reaction Ti(N(CH3)2)Cl* → Ti(N(CH3)2)* + Cl* on Al-terminated Al3Ti(110) by harmonic transition-state theory on RPBE//rev-vdW-DF2 (remark: the program warned about an electronic state) → 200 °C forward rate constant, log10(k/s⁻¹) 3.3, 300 °C forward rate constant, log10(k/s⁻¹) 5.0, 400 °C forward rate constant, log10(k/s⁻¹) 6.2, lg(k_rev/s⁻¹) at 300 °C, site-normalised, unit coverages 13.1
aqueous-phase [La(C6H5O7)(H2O)6], tricapped trigonal prismatic, singlet, ligand bound by 3 carboxyl O, protonated at alcohol O; ligand, in any protonation state: citrate by ωB97M-V/SMD//B3LYP-D4 with 12 explicit outer waters → intrinsic atomic orbital charge summed over the explicit outer waters -0.06 e